Calculated properties

The Fe(Ga)-C(O) complex in monoclinic Ga2O3 (lowest-energy structure taken separately for each charge) was studied in HSE06 (remark: the pair may not be bound; the supercell may bias an open shell's anisotropy; not checked against measurements), where its thermodynamic transition level ε(+1/0) relative to the valence band maximum at a hydrostatic volumetric strain of -1.5% equals 2.704 eV, its thermodynamic transition level ε(+1/0) relative to the valence band maximum at a hydrostatic volumetric strain of +1.5% equals 2.670 eV, its Fermi level above E_V at which the stable charge state changes between +1 and 0, with -2% biaxial strain in the (001) plane equals 2.742 eV, its Fermi level above E_V at which the stable charge state changes between +1 and 0, with +2% biaxial strain in the (001) plane equals 2.568 eV, its (+1/0) charge transition level above the VBM at -1% strain under uniaxial stress along [100] equals 2.701 eV and its (+1/0) charge transition level above the VBM at +1% strain under uniaxial stress along [100] equals 2.671 eV.
Within rev-vdW-DF2, the band of the symmetric Si-Cl stretch of Cl bonded to Si (mixed with the motion of the slab's own bonds; Ge-Si stretch of Si bonded to three Cl and Ge; the lower in wavenumber of 2 such; one mode per cell) at the reacting site after the step SiHCl3(g) → SiCl3* + H* (at the two atoms of one dimer (bare Si and bare Ge)) on clean 2×1-reconstructed Si(001) surface (cell area 2.4 nm²) (remark: the product may have lower forms; less sure, as it couples to atoms that were held) is found to have a harmonic frequency of 294 cm-1.
The reaction Co* + 2 Cl* + 2 THF(g) → CoCl2(THF)2(g) at the added Co atom (originally bonded to 4 Cl) on CoCl2(10-14) surface with one added formula unit of CoCl2 (1.49 nm² surface cell) was studied in r²SCAN+rVV10 (remark: not checked against measurements), where its overall reaction energy, normalized per atom removed equals -0.69 eV.
Within r²SCAN, Ti on In's site in zinc-blende InP (F-43m) (charge +1) is found to have a ⟨q_Bader⟩ over 4 P atoms at 2.4 Å from the defect centre of -0.98 e and a ⟨q_Bader⟩ over 12 In atoms at 4.2 Å from the defect centre of 0.82 e.
The recoil ejection of Cl from the surface of initially clean Ge(100)-p(2×2) (asymmetric dimers) with 1.6 Cl/nm² added (individual trajectory of chlorine recoiling perpendicularly outward from the very top of the slab, initial kinetic energy 4.011 eV, 1 Cl–Ge bond to the surface, 0 K, 1.28 nm² cell) was studied in r²SCAN molecular dynamics, where its local moment μ_Cl (within atomic spheres, t = 13.16 fs) equals 0.00 Bohr magnetons, its local moment μ_Cl (within atomic spheres, t = 24.93 fs) equals 0.00 Bohr magnetons, its local moment μ_Cl (within atomic spheres, t = 42.28 fs) equals 0.00 Bohr magnetons, its local moment μ_Cl (within atomic spheres, t = 64.3 fs) equals 0.37 Bohr magnetons and its local moment μ_Cl (within atomic spheres, t = 90.46 fs) equals 0.42 Bohr magnetons.
the gas-phase dissociative electron attachment e⁻ + PMe2(NEtMe) → PMe2 + NEtMe⁻ was studied in PBE0-D3(BJ)//ωB97X-D3(BJ) (remark: not checked against measurements), where its 0 K thermochemical threshold energy equals 2.28 eV.
the reactant complex of the gas-phase protolysis Pt(CH3O)(CH3)2Cp + CH3OH → Pt(CH3O)2(CH3)Cp + CH4 (multiplicity: singlet) was studied in PBE0-D3(BJ)//ωB97X-D3(BJ) (remark: not checked against measurements), where its 298 K enthalpy referenced to the isolated reactants equals -44.3 kJ mol⁻¹.
an isolated AlN(0001) slab of 2 cation planes built from the P6_3mc wurtzite phase (3 each of F⁻ and H⁺ adsorbed on the positive and negative surfaces, respectively, per 2×2 cell of 33 Å²) was studied in one-shot HSE06 on r²SCAN+rVV10 orbitals and geometries (remark: not checked against measurements), where its surface energy σ (mean of both faces, relative to the crystal and free HF at 0 K) equals -0.07 J m⁻² and its E − E(bulk P63mc wurtzite + free HF) at 0 K equals -38.7 meV per cation.
Within RPBE//r²SCAN+rVV10, the reaction MoO2Cl* → MoO2* + Cl* (further dissociation; following MoO2Cl2 → MoO2Cl* + Cl*; the grafted Mo is bonded to one N and one Ta of the surface) on bare cubic TaN(100), distorted (1.54 nm² surface cell) (remark: not checked against measurements; its electronic state is in doubt; other bonds change too; the ideal slab's distortion is peculiar to this cell; the starting surface has a lower form) is found to have a reaction energy (ΔE_rxn) of -0.79 eV.
Within transition-state theory on r²SCAN+rVV10, one H atom on free-standing monolayer h-BN with a single N vacancy (the relaxed defect's two sides differ, and one is called the upper) (remark: not checked against measurements; only between two bound sites, not for getting free; leaving the opening costs more; rough, by a factor of ten or more; no tunnelling) is found to have a log10 of the escape rate through the sheet in s⁻¹ from where it lands coming from above, T = 25 °C of -19.8, a log10 of the prefactor for crossing the barrier through the sheet in s⁻¹ (from where it lands from above, 25 °C) of 12.7, a log10 of the escape rate through the sheet in s⁻¹ from where it lands coming from above, T = 400 °C of -1.4 and a log10 of the prefactor for crossing the barrier through the sheet in s⁻¹ (from where it lands from above, 400 °C) of 13.0.
the surface dissociation step CH2CH* + * → CH2C* + H* on Hf/N-terminated HfN(100) was studied in rev-vdW-DF2 (remark: this method missed its lab check), where its activation barrier relative to the adsorbed reactant equals 1.21 eV.
transition state 3 for the F⁻-mediated scission of the Si–O bond in SiF3–OSiH3 (model cluster for SiO2) in water (4 further explicit waters, etchant at 1 mol/L, associative path; at this point: 2 H transfers) was studied in ωB97M-V/SMD//B3LYP-D4, where its Si-O Wiberg bond order (bond to the leaving group) equals 0.51, its IAO net charge q(Si) of the central atom equals 1.95 e and its partial charge on the leaving oxygen from intrinsic atomic orbital analysis equals -1.00 e.
Within LC-ωPBE-D3(BJ)/SMD//B3LYP-D4, Si-Si bond breaking in SiHF-Si by HF/H3O⁺ in water, edge site, ten-atom Si cage with H termination, (100)-face cluster model (3 extra explicit H2O, [preassociated etchant] = 1 M, associative alternative to the lowest-energy path found) (remark: this method missed its lab check; the vibrations don't confirm a saddle) is found to have an activation free energy at 25 °C (largest rise from the reactants or any earlier minimum) of 127.6 kJ mol⁻¹.
BAs (F-43m) with 6.25% of the B atoms replaced by Sn (2.3×10²¹ cm⁻³) (periodic charge-neutral doping, pristine r2SCAN lattice constants, SOC not included) was studied in TASK on r²SCAN geometries (remark: not checked against measurements), where its n/N_D equals 1.
the gas-phase ligand exchange Ni(EtCp)2 + Al(CH3)3 → Ni(EtCp)(CH3) + Al(EtCp)(CH3)2 was studied in ωB97M-V//ωB97X-D3(BJ) (remark: not checked against measurements), where its relative enthalpy of the triplet transition state for step 1 of 2 at 298 K (separated reactants = 0) equals 27.7 kJ mol⁻¹.
Within RPBE at r²SCAN's lattice, the H(i)-H(i) complex in hexagonal La2O3 (charge 0, C2h symmetry, local vibrational mode: the 2nd highest of 4, mainly a rattling of the whole H2 molecule) is found to have a harmonic vibrational frequency of 788 cm-1.